Relaxed structures from a DFT study of these cases:
- the sublimation Ga2(CH2SiMe3)4(OSiMe3)2(s) → Ga2(CH2SiMe3)4(OSiMe3)2(g) (CH2SiMe3 has SMILES C[Si](C)(C)[CH2-]); molecular crystal, hypothetical packing copied from the In analogue
- the sublimation 1/2 Ga2(CH2SiMe3)4(OSiMe3)2(s) → GaC11H31OSi3(g) (CH2SiMe3 has SMILES C[Si](C)(C)[CH2-]); molecular crystal, hypothetical packing copied from the In analogue
- solid Ga2(CH2SiMe3)4(OSiMe3)2 (CH2SiMe3 has SMILES C[Si](C)(C)[CH2-]); molecular crystal, hypothetical packing copied from the In analogue
- gaseous Ga2(CH2SiMe3)4(OSiMe3)2 (CH2SiMe3 has SMILES C[Si](C)(C)[CH2-]); hypothetical packing copied from the In analogue
- gaseous GaC11H31OSi3, the monomer of Ga2(CH2SiMe3)4(OSiMe3)2 (CH2SiMe3 has SMILES C[Si](C)(C)[CH2-]); hypothetical packing copied from the In analogue

They can include metastable forms, forms that only their symmetry keeps from distorting, and reference structures, such as a clean host or a free molecule. Many lattices were held, and may come from another functional.

The crystal (GaC11H31OSi3), relaxed in rev-vdW-DF2 with the lattice free:
{"group": "P-1", "cell": {"a": 9.748, "b": 11.593, "c": 17.07, "alpha": 103.85, "beta": 94.45, "gamma": 94.55}, "sites": [["C", "2i", 0.0008, 0.6016, 0.7555], ["C", "2i", 0.0355, 0.6926, 0.5547], ["C", "2i", 0.0682, 0.2908, 0.614], ["C", "2i", 0.0873, 0.418, 0.0797], ["C", "2i", 0.108, 0.1346, 0.9064], ["C", "2i", 0.1111, 0.9026, 0.242], ["C", "2i", 0.1142, 0.082, 0.1332], ["C", "2i", 0.1171, 0.9304, 0.7574], ["C", "2i", 0.1491, 0.4465, 0.8519], ["C", "2i", 0.1708, 0.8873, 0.4831], ["C", "2i", 0.2192, 0.6214, 0.4174], ["C", "2i", 0.2495, 0.8271, 0.9641], ["C", "2i", 0.3059, 0.7016, 0.0995], ["C", "2i", 0.3547, 0.3037, 0.3603], ["C", "2i", 0.3631, 0.2175, 0.7351], ["C", "2i", 0.3945, 0.4818, 0.2528], ["C", "2i", 0.3963, 0.5065, 0.5994], ["C", "2i", 0.4081, 0.7132, 0.75], ["C", "2i", 0.4527, 0.1709, 0.5632], ["C", "2i", 0.469, 0.9476, 0.1048], ["C", "2i", 0.4742, 0.2793, 0.0184], ["C", "2i", 0.4842, 0.0043, 0.334], ["Ga", "2i", 0.2163, 0.7663, 0.1988], ["Ga", "2i", 0.2809, 0.6056, 0.3083], ["H", "2i", 0.0121, 0.4004, 0.4581], ["H", "2i", 0.0126, 0.3399, 0.0509], ["H", "2i", 0.0421, 0.2489, 0.4192], ["H", "2i", 0.0445, 0.2736, 0.6724], ["H", "2i", 0.0448, 0.8704, 0.2837], ["H", "2i", 0.0451, 0.5586, 0.6996], ["H", "2i", 0.0463, 0.1965, 0.9449], ["H", "2i", 0.0493, 0.1332, 0.101], ["H", "2i", 0.0586, 0.8566, 0.711], ["H", "2i", 0.0711, 0.6816, 0.7863], ["H", "2i", 0.096, 0.9486, 0.5094], ["H", "2i", 0.0974, 0.473, 0.0356], ["H", "2i", 0.0979, 0.3667, 0.2625], ["H", "2i", 0.1192, 0.3826, 0.6265], ["H", "2i", 0.1232, 0.7029, 0.6015], ["H", "2i", 0.1386, 0.3852, 0.892], ["H", "2i", 0.1433, 0.2297, 0.5879], ["H", "2i", 0.1594, 0.8615, 0.9939], ["H", "2i", 0.168, 0.0905, 0.9462], ["H", "2i", 0.1776, 0.5304, 0.4189], ["H", "2i", 0.1788, 0.9854, 0.7256], ["H", "2i", 0.181, 0.0346, 0.0897], ["H", "2i", 0.1817, 0.1471, 0.1814], ["H", "2i", 0.1824, 0.1887, 0.8808], ["H", "2i", 0.1883, 0.3848, 0.09], ["H", "2i", 0.1886, 0.9713, 0.2814], ["H", "2i", 0.1899, 0.8912, 0.7938], ["H", "2i", 0.1942, 0.3995, 0.7975], ["H", "2i", 0.2034, 0.9126, 0.4286], ["H", "2i", 0.2125, 0.7434, 0.9185], ["H", "2i", 0.2237, 0.5229, 0.8843], ["H", "2i", 0.2258, 0.6388, 0.0577], ["H", "2i", 0.2607, 0.1672, 0.7149], ["H", "2i", 0.2621, 0.9016, 0.528], ["H", "2i", 0.2857, 0.2384, 0.3131], ["H", "2i", 0.2881, 0.892, 0.9311], ["H", "2i", 0.2896, 0.3625, 0.3986], ["H", "2i", 0.3151, 0.6421, 0.4596], ["H", "2i", 0.3252, 0.4197, 0.2038], ["H", "2i", 0.3268, 0.5579, 0.5702], ["H", "2i", 0.3307, 0.4417, 0.6216], ["H", "2i", 0.3323, 0.663, 0.7774], ["H", "2i", 0.3501, 0.7648, 0.7146], ["H", "2i", 0.3532, 0.3107, 0.7328], ["H", "2i", 0.3537, 0.1173, 0.5378], ["H", "2i", 0.3815, 0.6453, 0.1191], ["H", "2i", 0.3899, 0.2172, 0.799], ["H", "2i", 0.3941, 0.9946, 0.1427], ["H", "2i", 0.3947, 0.3024, 0.9767], ["H", "2i", 0.4078, 0.2534, 0.3987], ["H", "2i", 0.41, 0.0402, 0.3768], ["H", "2i", 0.4152, 0.9418, 0.6454], ["H", "2i", 0.4212, 0.2232, 0.0531], ["H", "2i", 0.4404, 0.2638, 0.5612], ["H", "2i", 0.4411, 0.0617, 0.8546], ["H", "2i", 0.4498, 0.0187, 0.2744], ["H", "2i", 0.4541, 0.4557, 0.552], ["H", "2i", 0.468, 0.862, 0.4768], ["H", "2i", 0.4708, 0.5263, 0.222], ["H", "2i", 0.4726, 0.7775, 0.8], ["H", "2i", 0.4811, 0.6369, 0.9383], ["H", "2i", 0.4948, 0.9936, 0.933], ["O", "2i", 0.1308, 0.6192, 0.2256], ["O", "2i", 0.35, 0.7632, 0.2935], ["Si", "2i", 0.0023, 0.9779, 0.1774], ["Si", "2i", 0.021, 0.5011, 0.1754], ["Si", "2i", 0.0916, 0.7273, 0.4588], ["Si", "2i", 0.3879, 0.7992, 0.0391], ["Si", "2i", 0.4845, 0.3921, 0.3152], ["Si", "2i", 0.4986, 0.1564, 0.669]]}

A free molecule (22 C, 2 Ga, 62 H, 2 O and 6 Si atoms), relaxed in rev-vdW-DF2:
94
pbc="F F F"
H -3.462 -1.346 1.622
H -3.556 -3.084 1.255
H -3.254 -1.912 -0.051
H -1.288 -1.549 3.696
H 0.172 -2.531 3.403
H -1.419 -3.312 3.563
H -0.567 -3.768 -0.635
H -1.02 -4.732 0.785
H 0.582 -3.958 0.715
H -0.706 3.116 -2.605
H -0.401 4.667 -1.797
H -1.512 3.485 -1.062
H 2.191 2.255 -2.729
H 3.282 2.466 -1.335
H 2.602 3.887 -2.165
H 2.079 3.49 1.42
H 1.479 4.924 0.555
H 0.356 3.937 1.511
H -1.518 0.517 4.878
H -3.152 0.043 4.344
H -2.949 1.249 5.634
H -4.978 2.193 2.917
H -4.315 3.795 2.524
H -4.636 3.357 4.219
H -0.35 3.306 4.143
H -1.731 4.048 4.982
H -1.365 4.506 3.305
H 3.496 -0.438 5.082
H 4.978 -0.326 4.103
H 4.1 1.152 4.565
H 2.144 -1.974 1.329
H 2.444 -2.449 3.022
H 3.81 -2.224 1.909
H 3.266 0.892 0.369
H 4.829 0.472 1.118
H 3.998 1.976 1.576
H -1.28 -3.3 -2.764
H -2.811 -3.582 -3.616
H -2.822 -3.205 -1.881
H -4.459 0.353 -3.591
H -4.859 -1.325 -4.034
H -4.769 -0.852 -2.32
H -0.699 -1.119 -5.073
H -1.893 0.174 -5.324
H -2.298 -1.506 -5.744
H 1.101 0.286 -4.345
H 2.305 -0.373 -5.474
H 2.826 0.687 -4.149
H 4.43 -2.918 -2.675
H 4.8 -1.187 -2.853
H 4.614 -2.21 -4.298
H 0.401 -2.931 -4.18
H 1.597 -4.001 -3.416
H 1.889 -3.356 -5.048
H -1.941 2.499 1.019
H -2.668 0.924 1.332
H 1.382 1.768 3.344
H 0.784 0.19 3.846
H -2.291 0.255 -1.237
H -1.429 0.954 -2.602
H 2.56 -0.739 -1.017
H 1.747 -2.302 -1.041
O -0.392 -0.957 0.721
O 0.572 1.293 -0.191
C -3.03 -2.148 1.001
C -0.897 -2.428 3.161
C -0.482 -3.826 0.461
C -0.568 3.591 -1.621
C 2.381 2.86 -1.829
C 1.231 3.889 0.842
C -2.533 0.894 4.676
C -4.272 2.97 3.254
C -1.386 3.659 4.01
C 3.974 0.104 4.249
C 2.818 -1.833 2.188
C 3.839 0.919 1.308
C -2.327 -2.969 -2.837
C -4.307 -0.702 -3.31
C -1.771 -0.876 -5.009
C 2.123 -0.119 -4.416
C 4.224 -2.023 -3.285
C 1.478 -3.11 -4.055
C -1.941 1.654 1.732
C 1.245 0.727 2.995
C -1.603 0.003 -2.065
C 1.794 -1.325 -1.556
Si -1.183 -2.309 1.312
Si 0.893 2.86 -0.691
Si -2.522 2.282 3.399
Si 2.94 -0.017 2.675
Si -2.473 -1.14 -3.279
Si 2.38 -1.629 -3.314
Ga -0.15 0.803 1.598
Ga 0.097 -0.408 -1.145

A free molecule (22 C, 2 Ga, 62 H, 2 O and 6 Si atoms), relaxed in rev-vdW-DF2:
94
pbc="F F F"
H -3.6 -1.162 1.406
H -3.78 -2.919 1.197
H -3.344 -1.898 -0.192
H -1.62 -1.422 3.659
H -0.18 -2.463 3.516
H -1.805 -3.184 3.582
H 0.336 -4.038 0.894
H -0.728 -3.854 -0.523
H -1.305 -4.73 0.91
H -0.904 3.387 -1.62
H 0.168 2.759 -2.898
H 0.446 4.38 -2.228
H 3.226 3.318 -2.064
H 3.153 1.548 -1.92
H 3.783 2.517 -0.575
H 1.765 4.767 0.539
H 0.329 3.991 1.239
H 1.958 3.383 1.635
H -1.645 0.691 4.837
H -3.296 0.356 4.251
H -3.028 1.58 5.511
H -4.853 2.612 2.688
H -4.03 4.13 2.269
H -4.453 3.788 3.964
H -0.189 3.341 4.055
H -1.526 4.204 4.849
H -1.076 4.612 3.179
H 3.125 -0.944 5.269
H 4.681 -0.969 4.406
H 3.939 0.583 4.863
H 1.956 -2.186 1.331
H 2.021 -2.767 3.016
H 3.516 -2.636 2.066
H 3.422 0.469 0.586
H 4.874 0.008 1.507
H 4.056 1.55 1.852
H -1.128 -3.163 -2.836
H -2.651 -3.548 -3.664
H -2.649 -3.245 -1.915
H -4.924 -1.436 -3.834
H -4.76 -0.985 -2.12
H -4.611 0.257 -3.381
H -0.895 -0.996 -5.163
H -2.097 0.311 -5.259
H -2.546 -1.351 -5.709
H 0.648 0.416 -4.199
H 1.987 0.21 -5.346
H 2.24 1.127 -3.849
H 4.512 -2.37 -2.993
H 4.584 -0.598 -2.871
H 4.545 -1.377 -4.471
H 0.489 -2.81 -4.465
H 1.906 -3.769 -3.981
H 1.961 -2.779 -5.46
H -1.755 2.543 0.887
H -2.611 1.051 1.269
H 1.423 1.563 3.432
H 0.624 0.068 3.907
H -2.319 0.318 -1.202
H -1.431 1 -2.563
H 2.439 -1.141 -0.953
H 1.463 -2.54 -1.412
O -0.473 -0.995 0.733
O 0.718 1.159 -0.144
C -3.187 -2.043 0.887
C -1.222 -2.334 3.188
C -0.705 -3.867 0.577
C 0.14 3.352 -1.97
C 3.02 2.489 -1.366
C 1.331 3.796 0.828
C -2.612 1.155 4.583
C -4.091 3.333 3.027
C -1.187 3.777 3.891
C 3.722 -0.433 4.496
C 2.543 -2.156 2.262
C 3.888 0.494 1.582
C -2.204 -2.926 -2.87
C -4.372 -0.789 -3.132
C -1.955 -0.751 -4.998
C 1.734 0.246 -4.273
C 4.148 -1.433 -3.444
C 1.59 -2.809 -4.422
C -1.84 1.746 1.648
C 1.187 0.541 3.08
C -1.634 0.055 -2.028
C 1.65 -1.477 -1.649
Si -1.373 -2.28 1.32
Si 1.285 2.65 -0.658
Si -2.419 2.493 3.267
Si 2.806 -0.384 2.848
Si -2.514 -1.098 -3.23
Si 2.264 -1.358 -3.425
Ga -0.121 0.749 1.615
Ga 0.047 -0.458 -1.122

A free molecule (11 C, 1 Ga, 31 H, 1 O and 3 Si atoms), relaxed in rev-vdW-DF2:
47
pbc="F F F"
H 1.349 1.165 2.851
H 0.65 2.702 3.404
H 1.258 2.557 1.741
H -1.246 -0.345 3.681
H -2.829 0.191 3.069
H -1.958 1.177 4.269
H -1.527 3.549 0.709
H -2.086 3.681 2.394
H -3.013 2.716 1.22
H 0.258 -2.084 2.278
H 1.562 -1.313 3.207
H 1.495 -3.084 3.076
H 4.503 -1.341 2.118
H 4.877 -2.168 0.588
H 4.429 -3.117 2.027
H 0.908 -3.553 -0.407
H 2.197 -4.502 0.365
H 2.557 -3.519 -1.072
H -2.591 -0.71 -4.861
H -2.378 0.996 -5.32
H -0.987 -0.114 -5.347
H -2.897 1.242 -1.038
H -3.858 0.257 -2.168
H -3.554 1.973 -2.531
H -0.141 2.387 -1.938
H -0.717 2.898 -3.536
H 0.65 1.77 -3.414
H 2.704 -0.468 -0.875
H 2.344 0.384 0.655
H -0.034 -1.421 -2.782
H -1.53 -1.6 -1.828
O -0.918 0.495 0.657
Ga 0.204 -0.318 -0.509
C 0.725 2.019 2.542
C -1.831 0.538 3.379
C -1.996 2.993 1.537
C 1.332 -2.145 2.523
C 4.22 -2.188 1.473
C 1.977 -3.545 -0.135
C -1.905 0.149 -4.797
C -3.107 1.061 -2.103
C -0.323 2.039 -2.97
C 2.078 -0.486 0.034
C -0.74 -0.888 -2.124
Si -0.989 1.469 1.983
Si 2.406 -2.084 0.977
Si -1.528 0.584 -3.002

A free molecule (11 C, 1 Ga, 31 H, 1 O and 3 Si atoms), relaxed in rev-vdW-DF2:
47
pbc="F F F"
H 0.414 3.966 -2.327
H 1.851 3.664 -3.336
H 2.037 4.008 -1.598
H -0.819 1.229 -3.237
H 0.127 -0.269 -3.062
H 0.611 0.952 -4.261
H 3.65 1.342 -1.216
H 3.481 1.055 -2.963
H 2.966 -0.194 -1.808
H -0.872 -2.322 1.944
H 0.306 -2.902 3.143
H -0.32 -4.01 1.901
H 3.221 -3.666 2.232
H 3.703 -3.447 0.534
H 2.552 -4.732 0.973
H -0.015 -1.935 -1.041
H 0.529 -3.624 -1.101
H 1.646 -2.316 -1.55
H -4.097 1.793 3.034
H -5.044 1.037 1.73
H -4.098 0.024 2.847
H -1.762 2.812 -0.439
H -2.689 3.584 0.874
H -3.549 2.775 -0.458
H -1.858 -0.257 -0.821
H -3.621 -0.348 -0.628
H -2.573 -1.315 0.43
H 2.836 -0.454 0.719
H 2.283 -0.702 2.4
H -1.094 0.308 2.987
H -0.847 2.026 2.608
O 0.56 1.499 -0.481
Ga 0.549 0.58 1.078
C 1.409 3.491 -2.341
C 0.202 0.814 -3.247
C 2.999 0.893 -1.984
C 0.006 -2.974 2.085
C 2.856 -3.695 1.193
C 0.843 -2.599 -0.85
C -4.098 0.977 2.294
C -2.66 2.719 0.191
C -2.667 -0.34 -0.076
C 1.973 -0.74 1.341
C -1.019 1.032 2.158
Si 1.277 1.658 -1.955
Si 1.425 -2.498 0.939
Si -2.61 1.1 1.143
